## cubic diamond (C), Se at a substitutional site, minimum-energy configuration at every charge state
HSE06 results
remark: it may have changed its form
(+1/0) charge transition level above the VBM at +1% strain under uniaxial stress along [110], most favorable defect orientation: 3.568 eV